Simulation summary

SevenNet-0 (machine-learned potential) predicts that Ni3Pd3Ge2Si [P-62m] (remark: doubtful: it relaxed to a cell whose proportions differ from the given one's by over 8%) has a ΔE_f of -0.54 eV/atom.
HSE06 gives WRh3 [Pm-3m] (remark: doubtful: it includes the strain energy of another functional's geometry) a ΔE_f of -0.30 eV/atom.
optB88-vdW gives ordered CaLi4As0.5P1.5 [Pm] (remark: doubtful: it includes the strain energy of another functional's geometry) a ΔE_f of -0.94 eV/atom.
r²SCAN+SOC gives ordered In2.5Ga0.5N2Sb [Cm] (remark: doubtful: it includes the strain energy of another functional's geometry) a ΔE_f of 0.05 eV/atom.
r²SCAN+SOC gives Mo4C3 [R3m] (remark: doubtful: it includes the strain energy of another functional's geometry) a ΔE_f of -0.02 eV/atom.
SevenNet-0 (machine-learned potential) predicts that Zn3Cu2PdScHf2 [Amm2] has a ΔE_f of -0.36 eV/atom.
r2SCAN gives Au2Zr [I4/mmm] a ΔE_f of -0.64 eV/atom.
HSE06 gives AlCr4GeC2 [P-6m2] (remark: doubtful: it includes the strain energy of another functional's geometry) a ΔE_f of 0.41 eV/atom.
HSE06 predicts that Mo2Ti [I4/mmm] (remark: doubtful: it includes the strain energy of another functional's geometry) has a ΔE_f of -0.13 eV/atom.
PET-OMAD-S (machine-learned potential) gives ZrTiPd [P4/mmm] a ΔE_f of -0.47 eV/atom.
PET-OMat-S (machine-learned potential) predicts that Zn3Cu2Rh2 [R-3m] has a ΔE_f of -0.22 eV/atom.
vdW-DF-C09 gives CrV7 [I4/mmm] (remark: doubtful: it includes the strain energy of another functional's geometry) a ΔE_f of -0.01 eV/atom.
r²SCAN+D3(BJ) gives a sheet of TiSnPtS6 [R3] (1 layer) a ΔE_f of -0.76 eV/atom.
PBEsol predicts that Ag4Au4Pd [I4/mmm] has a ΔE_f of -0.08 eV/atom.
r2SCAN predicts that ordered In0.2Ga0.2Al0.6Sb [Cm] has a ΔE_f of -0.24 eV/atom.
HSE06 gives Co3RhIr2 [P3m1] (remark: doubtful: it includes the strain energy of another functional's geometry) a ΔE_f of -0.04 eV/atom.
r2SCAN predicts that ordered Cd0.75Hg0.25S0.75Te0.25 [Pmm2] has a ΔE_f of -0.61 eV/atom.
OFR2 predicts that Pt3RhSb8 [R-3] (remark: doubtful: it includes the strain energy of another functional's geometry) has a ΔE_f of -0.49 eV/atom.
PBEsol gives AlPd8Fe2 [C2/m] a ΔE_f of -0.27 eV/atom.
SevenNet-l3i5 (machine-learned potential) predicts that Ir4P5N3 [P1] has a ΔE_f of -0.18 eV/atom.
r²SCAN+D3(BJ) predicts that SiSbSe3 [R-3] has a ΔE_f of -0.38 eV/atom.
LDA gives CuPd2Ta [P4/mmm] (remark: doubtful: it includes the strain energy of another functional's geometry) a ΔE_f of -0.26 eV/atom.
PET-OMAD-S+D3(BJ) (machine-learned potential) predicts that Na15RbCs2As6 [P31m] has a ΔE_f of -0.39 eV/atom.
PBEsol gives AlTi2 [P-62m] a ΔE_f of -0.25 eV/atom.
HSE06 predicts that Sn2Ir2Mg [P-3m1] (remark: doubtful: it includes the strain energy of another functional's geometry) has a ΔE_f of -0.42 eV/atom.
LDA gives In2CuCa [Cmcm] a ΔE_f of -0.38 eV/atom.
r2SCAN predicts that Au2Ca5 [C2/c] has a ΔE_f of -0.57 eV/atom.
r²SCAN+rVV10 gives ordered Hf0.25Zr0.25Ti0.5Se2 [C2/m] a ΔE_f of -1.42 eV/atom.
r²SCAN+rVV10 predicts that UO3 [P212121] has a ΔE_f of -3.24 eV/atom. As measured, UO3 (phase not stated) has a formation enthalpy of -302 kcal/mol (298 K).
r²SCAN+D3(BJ) predicts that ordered WS1.5Te0.5 [C2/m] has a ΔE_f of -0.74 eV/atom.
r2SCAN gives GaRhRuTa [I-4m2] a ΔE_f of -0.63 eV/atom.
LDA predicts that CuSiAsS [R3m] (remark: doubtful: it includes the strain energy of another functional's geometry) has a ΔE_f of -0.33 eV/atom.